With RPBE//r2SCAN+rVV10, we obtain for the removal of one surface atom as GeCl4(g) on Ge(100)-(2×1):H (one H on each dimer atom) after adsorbing 4.7 HCl per nm² (periodic surface cell, 1.28 nm² in area) (remark: not checked against measurements; a rebuilt layer, which a real surface needn't reach; an upper bound) an energy required for removal at the least strongly held site found, any ligands being taken from the surface of 1.46 eV.
Calculations on a near-interfacial La atom occupying one Si site in a stack of SiO2 on the polar planes of 4H-SiC (0.9 Å into the 4H-SiC from interface 2, the C face, (000-1), of 4H-SiC against SiO2, at a site bonded to 4 C, Fermi level at the VBM of 4H-SiC, against double hcp La and Si) with HISS (remark: one site in one model; includes a wider rearrangement of the stack; not converged with the cell's size; its depth differs with its charge; a hybrid's energy for a metal is a doubtful reference; not checked against measurements) yield an E_f (q = -3) of 12.59 eV.
Calculations on an In atom (bonded to 5 O; 3.47 Å from the defect) at an O vacancy with one H 2.0 Å away (charge -1; as H on metal; the missing O was bonded to 3 In; the metals nearest to the vacant site are In at 1.7 Å, In at 1.7 Å, In at 2.2 Å, Ga at 3.6 Å and Ga at 3.6 Å) in a-InGaZnO (In:Ga:Zn = 3:1:2) with HSE06 on r2SCAN geometries (remark: such values missed their lab check, which had only other elements; a learned potential made the glass; metals trap two of the electrons, and in HSE06 such forms are almost never as stable as charge +1) yield a C_Q(¹¹⁵In) of 176 MHz.
With r2SCAN+rVV10, we obtain for the reaction O-SiCl3* + OH → O-SiCl2(OH)* + Cl (ligand's substitution by a radical; following O-H* + SiCl4 → O-SiCl3* + HCl; the grafted Si is bonded to one O of the surface) on α-cristobalite SiO2(101) with 4.9 single silanols per nm² (1.63 nm² cell) (remark: not checked against measurements) an energy of adsorption of the unreacted species (exothermic taken as negative) of -0.15 eV, a reaction energy after byproduct desorption, relative to the separated reactants of -0.89 eV, an E(separated products) − E(separated reactants) at the best site found of -1.17 eV, a ΔE (separated reactants → adsorbed products, before desorption) of -1.30 eV and an E_des of the gas-phase product of 0.40 eV.
Calculations on a C atom (bonded to O and 2 C; one of 2 alike) of intact adsorbed acetylacetone (enol) on hydroxylated monoclinic HfO2(001), with 7.6 bridging OH per nm² (coverage 0.95 per nm²) with HSE06 ΔSCF on r2SCAN+rVV10 geometries (remark: not checked against measurements; at best metastable, as a reacted form is lower; less sure, as electrons probably drifted into a level that the hole pulls down) yield a ΔE_B C 1s vs. gas-phase Hacac C bonded to O and 2 C (C–O 1.25 Å, C–C 1.43–1.50 Å) of -0.27 eV.
Calculations on an N atom (bonded to 3 Si at 1.73 to 1.83 Å; 3.2 Å from the defect's centre; 0.3 Å into the amorphous SiO2 from the interface) at a Si dangling bond (backed by three Si) with N in place of the Si (charge 0; 1.8 Å into the Si from the interface) in a stack of nitrided SiO2 on (001) silicon with PBEsol ΔSCF on HSE06 geometries (remark: atoms' shifts narrowly missed their lab check; one small model of the interface) yield a Si-VBM-referenced N 1s binding energy E_b with single-line calibration to experiment of 398.02 eV.
Calculations on a single C atom inserted into amorphous Ti47N33O20 (in one cell, at the highest saddle of the easiest endless path, with nearby atoms N 1.38, Ti 1.97, Ti 1.98, Ti 2.02 Å away) with DFT-r2SCAN (remark: a learned potential made the glass) yield a C net atomic charge (Bader partitioning) of -0.57 e, an approx. partial volume V_C of 17.7 Å^3 and a maximum host-atom displacement (N atom) of 1.40 Å.
Calculations on a Zn atom (bonded to 5 O; 3.45 Å from the defect) at interstitial H (charge -1; as H on metal; nearest metals Ga at 1.7 Å, Ga at 1.9 Å, Ga at 2.8 Å, Ga at 2.9 Å and In at 3.3 Å) in a-InGaZnO (In:Ga:Zn = 3:2:1) with LAK on r2SCAN geometries (remark: such values missed their lab check; a learned potential made the glass; usually not the lowest form at this charge; the sign means little, as η is near 1) yield a ⁶⁷Zn quadrupolar coupling constant C_Q of -11.6 MHz.
With DFT-r2SCAN, we obtain for an In-vacancy defect close to the Al2O3-on-In0.5Ga0.5As(001) interface (In0.5Ga0.5As termination: As) (8.4 Å into the In0.5Ga0.5As from interface 2, the lower As-terminated (001) face of In0.5Ga0.5As against Al2O3, at a site bonded to 4 As, Fermi level at the VBM of In0.5Ga0.5As, against tetragonal In) (remark: one site in one model; the defect moves or rebonds away from this site; not checked against measurements) an E_f (q = +3) of 3.42 eV, an E_f (q = +2) of 3.48 eV and an E_f (q = 0) of 3.55 eV.
With rev-vdW-DF2//r2SCAN+rVV10, we obtain for the removal of one surface atom as GaCl3(g) on GaN(0001) having three Ga–NH2 and one Ga–NH3 per four top-layer Ga atoms, with 8.6 Ga–NH2 per nm² then converted to Ga–Cl (periodic surface cell, 1.05 nm² in area) (remark: not checked against measurements; an upper bound; the polar slab has an unscreened field) an energy required for removal at the least strongly held site found, any ligands being taken from the surface of 4.34 eV.
Calculations on the reaction Ru(Me-amd)2(CO)2* → Ru(CH3NC(CH3)NCH2)(Me-amd)(CO)2* + H* on Al-terminated RuAl(100) precovered with 1.9 CH3CH(CH2)CH3 per nm² (1.61 nm² cell, Me-amd: N,N'-dimethylacetamidinate) with harmonic transition-state theory on optB88-vdW//rev-vdW-DF2 (remark: the same calculation in rev-vdW-DF2 missed its lab check on clean surfaces' barriers; may be too fast, as any rise to the separated fragments isn't counted) yield a log10 of the forward rate constant in s⁻¹ at 200 °C of 0.7, a log10 of the forward rate constant in s⁻¹ at 300 °C of 2.7 and a log10 of the forward rate constant in s⁻¹ at 400 °C of 4.2.
Calculations on an In atom (bonded to 5 O; 3.61 Å from the defect) at an O vacancy (charge +2; the missing O was bonded to 4 In; nearest metals In at 2.0 Å, In at 2.6 Å, In at 2.6 Å, In at 2.7 Å and In at 3.6 Å) in a-InGaZnO (In:Ga:Zn = 4:1:1) with LAK on r2SCAN geometries (remark: such values missed their lab check, which had only other elements; a learned potential made the glass; includes a lasting rearrangement of the glass; the sign means little, as η is near 1) yield a C_Q(¹¹⁵In) of 76 MHz.
With transition-state theory on HSE06-D3(BJ)//r2SCAN+rVV10, we obtain for the reaction O-Ti(OEt)3* + H2O → O-Ti(OH)(OEt)2* + EtOH (co-reactant's ligand exchange; following O-H* + Ti(OEt)4 → O-Ti(OEt)3* + EtOH; the grafted Ti is bonded to one O and one OH of the surface) on hydroxylated (001) surface of anatase TiO2, bearing 4.7 terminal OH groups per square nanometre (slab model with a 1.28 nm² lateral cell) (remark: r2SCAN+rVV10 missed its lab check on barriers; the products lie above the transition state) a base-10 logarithm of the rate constant (s⁻¹) at 300 °C, with the adsorbed state as the initial state of 8.4 and a base-10 logarithm of the rate constant (s⁻¹) at 400 °C, with the adsorbed state as the initial state of 9.2.
Calculations on the F_O-Al_Si associate in zircon-type HfSiO4 (charge -1, spin 1/2, about Cs symmetry, nucleus: Si with 4 O at 1.60 to 1.63 Å, 3.64 Å from the atom with the most spin, mean of 2 alike) with r2SCAN on HSE06 geometries (remark: this charge is never the stable one) yield a net unpaired spin inside the atomic Voronoi polyhedron of 0.009 electrons.
With HISS, we obtain for interstitial H in a-InGaZnO4 cooled at a rate of 3 K ps⁻¹ (remark: a learned potential made the glass; the activation energy is too high, to judge by measurements) a sample-to-sample standard deviation of the long-range migration barrier out of the deepest site, charge state +1 of 0.16 eV.
Calculations on gaseous SnH3(hmds)⁺ (doublet, cation of: (bis(trimethylsilyl)amido)trihydridotin) with ωB97X-D3(BJ) yield a r(Sn-H) (center to ligand) of 1.686 Å, a Sn–N interatomic distance of 2.125 Å, a smallest angle between two Sn–H bonds at the same Sn atom of 114 °, a maximum H-Sn-H angle of 116 °, a smallest H–Sn–N valence angle of 102 ° and a largest H–Sn–N bond angle of 105 °.
With DFT-r2SCAN, we obtain for Pt on Al's site in ScAl in Pm-3m (rich limits set by the pure elements or spontaneous vacancies, ignoring other compounds) (remark: not checked against measurements) a defect formation energy of dissolved Pt, Sc-rich chemical potentials, bulk Pt reference of -2.39 eV and a defect formation energy of dissolved Pt, Al-rich chemical potentials, bulk Pt reference of -1.40 eV.
With DFT-r2SCAN, we obtain for HfO2 in the orthorhombic Pbcn structure with 3.12% Be on the cation sublattice and 1.56% charge-compensating vacancies on the O sublattice (0% biaxial strain relative to the polar phase's (001) plane, lowest-energy orientation for this phase, one Hf31BeO63 SQS cell) (remark: not checked against measurements) a relative energy (polar Pca2_1 film = 0) of 43.7 meV per formula unit.
Calculations on an O atom (bonded to 4 Zn at 1.91 to 2.00 Å) in gallium zinc oxide (amorphous, 1 Ga per 2 Zn) (quenched sample no. 3, free of defects) with r2SCAN with semicore states (remark: such values missed their lab check; a learned potential made the glass) yield a C_Q (e²qQ/h) of ¹⁷O of 1.53 MHz.
Calculations on an O atom (neighbours Zn at 1.95 Å (which has 4 O), Zn at 2.02 Å (4 O), In at 2.14 Å (5 O), In at 2.35 Å (5 O)) in amorphous In-Ga-Zn oxide (In:Ga:Zn = 2:1:3) (defect-free, quenched sample 2, 1 eV broadening, energy scale calibrated to ZnO's measured peak) with r2SCAN with half a core hole (remark: such values missed their lab check; a learned potential made the glass) yield an O K-edge XANES onset energy at σ = 0.25 Mb of 531.91 eV, a normalized first moment of the O K-edge XAS spectrum over 528–548 eV of 538.33 eV, an E_peak (O K-edge XAS, peak 1 of 3) of 534.2 eV, an O K-edge photoabsorption peak location (no. 2 of 3) of 535.5 eV and an O K-edge absorption peak energy (3rd of 3 peaks) of 540.4 eV.
Calculations on an N atom (bonded to 2 C and Hf) of intact adsorbed HfCp(NMe2)3 on hydroxylated monoclinic ZrO2(-111), with 4.5 bridging OH per nm² (coverage 0.75 per nm²) with HSE06 ΔSCF on r2SCAN+rVV10 geometries (remark: not checked against measurements; partly dissociated, with a bond stretched by over 18%; at best metastable, as a reacted form is lower; a bond of the surface opens) yield a N 1s core-level shift (CLS) vs. N bonded to 2 C and Hf in gas-phase CpHf(NMe2)3, averaged over 3 such atoms of -0.98 eV.
With DFT-r2SCAN, we obtain for a Ga atom (bonded to 4 O; 3.88 Å from the defect) at an O vacancy holding one H (charge +1; as H on metal; the missing O was bonded to 3 Ga and 1 Zn; nearest metals Ga at 1.7 Å, Ga at 2.1 Å, Ga at 2.3 Å, Zn at 2.8 Å and Ga at 3.5 Å) in amorphous Ga-Zn oxide (Ga:Zn = 5:1) (remark: not checked against measurements; a learned potential made the glass; without the cell's charged background, about 0.2 eV higher per unit of positive charge; with the core hole its sign may differ) an initial-state Ga 1s core-level binding energy shift relative to the Ga average in the defect-free film of 0.28 eV and a Ga 1s binding energy shift in the initial-state approximation, relative to the same atom without the defect of 0.09 eV.
Calculations on Mn on Ti's site in tetragonal SrTiO3 in I4/mcm (charge -1, spin 2, about C1 symmetry, nucleus: O with 1 Ti at 1.88 Å, 1 Mn at 1.98 Å and 4 Sr at 2.67 to 2.83 Å, 1.98 Å from the atom with the most spin) with DFT-HSE06 (remark: some of the distortion may be the host's own) yield a ¹⁷O isotropic hyperfine coupling constant of -2.45 MHz, a ¹⁷O anisotropic hfi parameter (A∥ − a)/2 of 0.49 MHz, a nuclear quadrupole coupling constant of ¹⁷O of -2.34 MHz, an EFG asymmetry (V_xx − V_yy)/V_zz of 0.09, a net unpaired spin inside the atomic Voronoi polyhedron of 0.020 electrons and a site-projected net spin of s character (PAW sphere) of 0.001 electrons.
With r2SCAN+rVV10, we obtain for rearranged fluorinated hex-La2O3(0001) carrying F and 1.7 adsorbed HF per nm² (periodic surface cell, 1.20 nm² in area) (remark: a rebuilt layer, which a real surface needn't reach; from a provisional projection) a mean ICOHP before surface modification of the La–F and La–O backbonds that stay unbroken (surface La that binds 1 of the added F atoms) of -3.12 eV and an ICOHP averaged over the intact back bonds from surface La carrying 1 added F to its F and O neighbors, after modification of -3.15 eV.
With RPBE//rev-vdW-DF2, we obtain for the reaction Rh(cod)(Cp)* → Rh(Cp)* + cod* on Rh(211) precovered with 7.3 CO per nm² (1.78 nm² cell, cod: 1,5-cyclooctadiene) (remark: the barrier may be far too high, as the path may not begin at the reactant's lowest pose; DFT didn't follow the whole path) a transition-state level on the energy profile, with the gas-phase reactant as zero of 3.68 eV.
With r2SCAN+rVV10, we obtain for a lone Ag adatom on an octahedrally coordinated (1T) ZrS2 monolayer (remark: this method missed its lab check on metal adatoms; may depend on the cell and k-mesh) an adsorption energy relative to the free atom (negative = bound) of -1.756 eV.
Calculations on Al(hfac)I2 adsorbed on Al/Cu-terminated θ-CuAl2(101) (hfac: hexafluoroacetylacetonate) with rev-vdW-DF2 (remark: some starts fell apart, so it may be short-lived) yield a longest aluminum-oxygen bond length in the adsorbate of 1.89 Å, a longest oxygen-carbon bond length in the adsorbate of 1.48 Å, a longest C-C bond length in the adsorbate of 1.52 Å and a longest carbon-fluorine bond length in the adsorbate of 1.37 Å.
Calculations on a single interstitial Mo atom in a-Na2Si2O5 (charge 0 e, most stable site in each amorphous cell, cell-averaged) with DFT-r2SCAN (remark: this method missed its lab check; a learned potential made the glass) yield a minimum interatomic distance to Mo of 1.88 Å.
With r2SCAN+rVV10, we obtain for the ligand transfer F* + TiCl4 → Cl* + TiFCl3, which hands Cl to a top Ga atom (originally bonded to 3 F and 2 O) on fluorinated β-Ga2O3(010), with 11.6 F per nm² (1.37 nm² cell) (remark: not checked against measurements; the surface is metastable, as it has a lower form) an energy of the lowest-energy bound state located relative to the separated reactants of -2.10 eV and a ΔE from the most strongly bound state found to the isolated products of 1.50 eV.
With DFT-r2SCAN, we obtain for Rh on Os's site in Os in P63/mmc a partial charge on rhodium from Bader analysis of -0.13 e, a Rh magnetic moment of 0 μB, a relaxation volume ΔV_rel of -0.4 Å^3 and a d_min(Rh-Os) of 2.68 Å.
Calculations on a polar Pca2_1 ZrO2(111) slab between the (0001) faces of two ruthenium electrodes shorted together (single-domain film of 8 cation planes, atomically sharp contacts to hcp ruthenium strained to match it, polarization with respect to the cubic fluorite phase) with PBEsol with a finer k-mesh on r2SCAN+rVV10 geometries (remark: the same calculation in HSE06 missed its lab check) yield an electron Schottky barrier height with polarization pointing away from the interface of 1.38 eV, a Φ_n (P pointing toward the interface) of 1.60 eV, an E_F − E_V at the interface that the polarisation points away from of 2.44 eV and a Φ_p (P pointing toward the interface) of 2.21 eV.
With r2SCAN on r2SCAN+rVV10 geometries, we obtain for a vacuum-separated Hf0.5Zr0.5O2 (100) slab containing 8 cation planes and constructed from the tetragonal structure (space group P42/nmc) (indexed using lattice parameters 3.6, 3.6 and 5.2 Å, Hf planes alternating with Zr planes, 3 O-to-NH exchange(s) per 37 Å² on each of the two surfaces) (remark: not checked against measurements; the bare film is only metastable; it may have no barrier to the lower form; only metastable) a substitution energy relative to the clean slab, per O replaced by NH, with NH3 as reactant and H2O as by-product (negative if exothermic) of 0.914 eV.